Simulation summary

## Co₂InAg₃Cu₄ in Amm2
TM results
total magnetic moment per atom: 0.31 μB per atom

## HfNb₂MoC₄(010) in C2/m, 6.3 Å slab
r²SCAN+SOC results
workfunction: 3.87 eV

## Sc₂GaSn₃(001) in I4₁/amd, 15.1 Å slab
optPBE-vdW results
remark: doubtful: it includes the strain energy of another functional's geometry
surface energy γ: 0.89 J m-2

## Ti3In in Fm-3m, (110) surface, 4.6 Å film
GGA-PBEsol results
remark: doubtful: the cells may differ in a second way, such as a distortion that only some of them made, so their differences needn't come from the stated change
film thickness (nucleus to nucleus): 3.288 Å
minimum nearest-neighbour distance: 2.645 Å

## La5In3 in I4/mcm
r²SCAN results
calculated bandgap: 0.00 eV

## Pt₂AgZn₂(100) in P4/mbm, 7.3 Å slab
r²SCAN results
N(E) within ~0.2 eV of EF: 0.268 states/eV per atom

## TiVN(11-20) in P3m1, 4.3 Å slab
GGA-PBEsol results
N(E) within ~0.2 eV of EF: 0.844 states/eV per atom

## BaCuBiTe3 in P21/m
GGA-PBEsol results
remark: without LO-TO splitting
highest-frequency Γ mode without LO–TO splitting: 162 1/cm